Simulation summary

bare β-Si3N4(0001), surface Si atom (bonded to 3 N, and to Si of the adsorbate; 0.1 Å below the adsorbate-free surface's top heavy atom) beside the adsorbed product of the step SiCl3* → SiCl2* + Cl* (earlier: Si2Cl6 dissociates at its bond to SiCl3; SiCl3 = trichlorosilyl), coverage 0.67 per nm²; r2SCAN ΔSCF on r2SCAN+rVV10 geometries (remark: its lab check passed, but had no case like this; the surface is metastable, as it has a lower form; the product may have lower forms); Si 2p3/2 binding energy (referenced to the vacuum level of the adsorbate-free surface, calibrated to one measured line): 107.07 eV; ΔBE(Si 2p3/2) vs. the substrate peak: 0.27 eV; initial-state contribution to the Si 2p3/2 core-level shift relative to the substrate peak: 0.58 eV; Si 2p3/2 core-level shift from the substrate line (final-state part only): -0.31 eV
one Ir adatom on strained Au(111) (εxx = εyy = +1.5%); r2SCAN+rVV10 (remark: this method missed its lab check on metal adatoms; functionals disagree on its spin); adsorption energy referenced to the isolated gas-phase atom (negative if bound): -3.802 eV
hydroxylated monoclinic ZrO2(001), with 7.5 bridging OH per nm², surface O atom (bonded to 2 Zr, and to Hf of the adsorbate; 0.3 Å below the adsorbate-free surface's top heavy atom) beside the adsorbed product of the step O-Hf(C5H5)(NMe2)2* + H2O → O-Hf(C5H5)(NMe2)(OH)* + HNMe2 (earlier: HfCp(NMe2)3 binds at O-H and loses NMe2 as HNMe2), coverage 0.93 per nm²; PBEsol ΔSCF on r2SCAN+rVV10 geometries (remark: its lab check passed, but had no case like this; the product may have lower forms); O 1s binding energy (referenced to the vacuum level of the adsorbate-free surface, calibrated to one measured line): 535.12 eV; ΔBE(O 1s) vs. the substrate peak: -0.01 eV
HfZrO4 (Pc), Ga on Hf's site next to interstitial H, polar orthorhombic phase, Hf and Zr in alternate (001) planes, charge +1, spin 1/2, about C1 symmetry; HSE06 hybrid DFT (remark: a lower, rearranged state exists); total net spin on gallium atoms: 0.00 electrons; total net spin on hydrogen atoms: 0.00 electrons; total net spin on hafnium atoms: -0.02 electrons; total net spin on oxygen atoms: 1.03 electrons; total net spin on zirconium atoms: -0.01 electrons
OH-terminated m-HfO2(-111) (terminal OH: 2.3 nm⁻², bridging OH: 2.3 nm⁻²), Fe atom (in C4FeO4; bonded to 4 C, and to O of the surface) of the adsorbed product of the step Fe(CO)5 → Fe(CO)4* + CO, surface coverage 0.76 nm⁻²; r2SCAN ΔSCF on r2SCAN+rVV10 geometries (remark: not checked against measurements; the product may have lower forms; less sure for a transition metal in a compound); Fe 2p3/2 BE shift, initial-state part (reference: Fe bonded to 5 C in gas-phase Fe(CO)5): -0.51 eV
4H-SiC, (P(C) + Sc(Si)) complex, 4H host, defect with charge 0 and trigonal C3v symmetry; HSE06 at r2SCAN's lattice; average P–Si bond length over 3 bonds to the defect P: 2.140 Å
CHNH2(ads) → CNH2(ads) + H(ads) on Al-terminated Ni2Al3(10-11); harmonic transition-state theory on r2SCAN+rVV10//rev-vdW-DF2 (remark: the same calculation in rev-vdW-DF2 missed its lab check on barriers); log10 of the forward rate constant in s⁻¹ at 200 °C: -0.2; log10 of the forward rate constant in s⁻¹ at 300 °C: 2.2; log10 of the forward rate constant in s⁻¹ at 400 °C: 3.9; log10 of the reverse rate coefficient in s⁻¹ per surface site at 300 °C, for unit coverages of the reacting species: -0.2
decomposition of *CCHC to *CHC and *C on O-modified Ir(211) (O adatom coverage 5.5 nm⁻²), in-plane cell area 1.09 nm²; r2SCAN+rVV10//rev-vdW-DF2 (remark: not checked against measurements); ΔEr (each adsorbed species calculated separately): -0.72 eV
gas-phase reaction WCl5 + Si(OSiH3)3 → WCl4 + SiCl(OSiH3)3, second reactant: a molecular model of an E′ centre, which is a threefold Si with an unpaired electron; surface modeled: silica; PBE0-D3(BJ)//ωB97X-D3(BJ) (remark: not checked against measurements; strong spin-orbit coupling is left out); molar reaction enthalpy ΔrH at T = 298 K: -232.9 kJ mol⁻¹
Co (Fm-3m), A step (close-packed, with a square microfacet) on the (111) surface, unreconstructed, one layer high, from the vicinal (223) surface with terraces 9.9 Å wide; r2SCAN+rVV10 on rescaled PBEsol geometries (remark: such dipoles came out smaller than the few measured ones); step dipole moment per repeat unit (positive when it reduces the work function): 0.212 D
isolated Al atom on a single MoTe2 layer, without surface reaction; HSE06+D3(BJ)//r2SCAN+rVV10 (remark: the same calculation in r2SCAN+rVV10 missed its lab check); energy gain on adsorption of an isolated atom, E(slab) + E(free atom) − E(adatom/slab): 1.83 eV
gas-phase reaction between Si(OCH3)4 and OH yielding Si(OCH2)(OCH3)3 and H2O by abstraction; ωB97X-D3(BJ); molar reaction entropy ΔrS at T = 298 K and p = 1 bar: 20.9 J/(mol K); zero-point energy difference (products minus reactants): -4.2 kJ mol⁻¹